DFT results

At the DD-PBE0 on HSE06 geometries level, a pair made of oxygen-site nitrogen and oxygen-site nitrogen in MgO (charge -1, spin 1/2, about D2h symmetry, nucleus: Mg with 2 N at 2.09 to 2.10 Å and 4 O at 2.11 to 2.16 Å, 2.09 Å from the atom with the most spin, mean of 2 alike) (remark: the isotropic part lacks core polarization) shows an A_iso(²⁵Mg) of 12.0 MHz and an axial component b of the ²⁵Mg hyperfine tensor (A∥ = A_iso + 2b) of -0.86 MHz.